crystal & symmetry & case & experimental value & theory & remark & result \\
\hline
chalcopyrite cadmium germanium phosphide & I-42d, No. 122 & -1.5% uniaxial strain along [001], other dimensions held & - & r²SCAN & - & lowest zone-center optical phonon frequency (negative if imaginary) 63.43 cm-1 \\
rhombohedral Y2SnC & R-3m, No. 166 & - & - & PET-OMat-S (machine-learned potential) & - & arithmetic mean of the Voigt and Reuss shear moduli 45.08 GPa; polycrystalline Young's modulus (Hill) 112.2 GPa; elastic stiffness c11 145.0 GPa; elastic stiffness c12 39.03 GPa; elastic stiffness c13 38.19 GPa; elastic stiffness c33 137.4 GPa \\
tetragonal ordered Na2S0.5Se0.5 & P4/mmm, No. 123 & - & - & PET-MAD-S 1.6 (machine-learned potential) & - & heat of formation -1.28 eV atom⁻¹ \\
tetragonal Sr4IrAu & P4/mmm, No. 123 & - & - & HSE & - & average DOS within approximately ±0.4 eV of the Fermi level 0.273 states/eV per atom \\
tetragonal CuIn4AlSe8 & P-42m, No. 111 & - & - & r²SCAN & - & average electron effective mass 0.14 m₀ \\
tetragonal silver lanthanum molybdate (LaAgMo2O8) & I-4, No. 82 & -1.5% biaxial strain in the (001) plane & - & r²SCAN & - & lowest zone-center optical phonon frequency (negative if imaginary) 77.72 cm-1; mean clamped-ion dielectric constant 4.506; polarization-averaged long-wavelength refractive index 2.123; double refraction (ne − no) -0.033 \\
rhombohedral trinickel boride (Ni3B) & R-3c, No. 167 & - & Ni3B (orthorhombic, Pnma): formation enthalpy = -88.9 kJ/mol (298 K) & rMS-RPBEl & - & heat of formation -0.03 eV atom⁻¹ \\
orthorhombic ordered Hf0.25Zr0.75Pd2 & Immm, No. 71 & - & - & PET-OMAD-S (machine-learned potential) & without LO-TO splitting & highest optical phonon frequency at Γ 201 cm-1 \\